{"compound": "yellow TlI", "method": "HSE06@PBE", "calculated lowest direct band-gap energy E_dir [eV]": 2.534, "experiment": "band gap = 2.79 eV"}